Simulation summary

[DFT-LDA] VB2 (space group P-3m1, no. 164), fluorine-on-boron substitution (F_B), 1 in every 36 substituted: density of states N(E) averaged over approximately EF ± 0.4 eV = 0.427 states/eV per atom
[vdW-DF-C09] Mo5TiN6 (space group I4/mmm, no. 139): density of states N(E) averaged over approximately EF ± 0.4 eV = 0.350 states/eV per atom
[AM05] Zn2AgMg4Sr (space group R-3m, no. 166), cadmium-on-silver substitution (CdAg), 1 in every 4 substituted: density of states N(E) averaged over approximately EF ± 0.4 eV = 0.428 states/eV per atom
[SG4] InB4P5 (space group Cm), neutral P interstitial, 30-atom cell: density of states N(E) averaged over approximately EF ± 0.4 eV = 0.106 states/eV per atom